DFT results

1. HfZn₂Al (P4/mmm, No. 123): DFT-PBEsol formation energy -0.34 eV/atom
2. AlIn (R3̄m, No. 166): DFT-PBEsol formation energy 0.17 eV/atom
3. Ca₄IBr₇ (Cm, No. 8): PET-OMAD-S (machine-learned potential) formation energy -2.11 eV/atom
4. Mg5STe4 (R3m): DFT-r2SCAN formation energy -1.13 eV/atom
5. CuGaS₂ (R3̄m, No. 166): revTPSS (remark: doubtful: it includes the strain energy of another functional's geometry) formation energy -0.33 eV/atom
6. GeSiO4 (R-3m): DFT-PBE formation energy -2.14 eV/atom
7. TiWO5 (Amm2): BLYP formation energy -2.65 eV/atom
8. OsIrTe4 (P2/m): PET-OMat-S (machine-learned potential) (remark: doubtful: it includes the strain energy of another functional's geometry) formation energy -0.05 eV/atom
9. W₂HfSnS₈ (C2/m, No. 12): PET-MAD-S 1.6 (machine-learned potential) formation energy -0.87 eV/atom
10. In3AlAs4 (Pmmm): DFT (LDA) formation energy 0.05 eV/atom
11. PtCoGeSi (P2₁/m, No. 11): AM05 formation energy -0.56 eV/atom
12. GeSi₂C₂Sn (P3m1, No. 156): rev-vdW-DF2 (remark: doubtful: it includes the strain energy of another functional's geometry) formation energy 0.43 eV/atom
13. SmVSb₃ (Pbcm, No. 57): DFT-PBE formation energy -0.54 eV/atom
14. Pb₂GeSiO₈ (P4̄m2, No. 115): revPBE+D3(BJ) (remark: doubtful: it includes the strain energy of another functional's geometry) formation energy -1.00 eV/atom
15. RbOs₂O₆ beta-pyrochlore: DFT-r2SCAN (remark: doubtful: it includes the strain energy of another functional's geometry) formation energy -1.28 eV/atom
16. Pb₂TlNbO₆ (Amm2, No. 38): DFT-PBE (remark: doubtful: it includes the strain energy of another functional's geometry) formation energy -1.49 eV/atom